DFT results

According to rev-vdW-DF2, CH3Cl surface species on a RuAl(100) slab with aluminum termination (remark: this method missed its lab check) has a ΔE_ads (negative for stable adsorption) of -0.37 eV and an energy of formation from CH4(g), HCl(g) and H2(g) of 0.48 eV.